Computed values

| Crystal | Case | Functional | Remark | Result |
|---|---|---|---|---|
| a free-standing (001) film of 6 cation layers cut from polar orthorhombic (Pca21) HfO2 | polar axis c, with 1 × (O replaced by N on the positive face and O replaced by F on the negative face) per 26 Å² cell | r²SCAN+rVV10 | not checked against measurements; the k-mesh can miss a band edge | IP of the P+ surface 7.04 eV; ionization energy of the negative polar surface 7.37 eV; χ (P⁺ surface) 3.25 eV; P− surface electron affinity 3.58 eV; calculated bandgap energy (counting any surface states) 3.79 eV |
| isolated ZrO2(111) slab of 5 cation planes built from the cubic P-43m phase | bare surfaces, constrained to its original symmetry | r²SCAN+rVV10 | the same calculation in HSE06 missed its lab check; keeps its phase only while its symmetry is held; the k-mesh can miss a band edge | ionisation energy I from bulk E_v at the face with higher E_vac 7.65 eV; bulk-referenced ionization potential on the side with the lower vacuum level 7.58 eV |
| unsupported 5-cation-layer Hf0.5Zr0.5O2 (101) slab cleaved from the tetragonal P42/nmc phase | Miller indices referred to a 3.6 × 3.6 × 5.2 Å cell, alternating Hf and Zr planes, 1 NH3 adsorbed per 45 Å² cell on each surface | one-shot HSE06 on r²SCAN+rVV10 orbitals and geometries | this method missed its lab check; it may have no barrier to the lower form; sensitive to the arrangement of H; only metastable; the k-mesh can miss a band edge | ionisation energy I from bulk E_v at the face with higher E_vac 7.00 eV; bulk-referenced ionization potential on the side with the lower vacuum level 6.81 eV |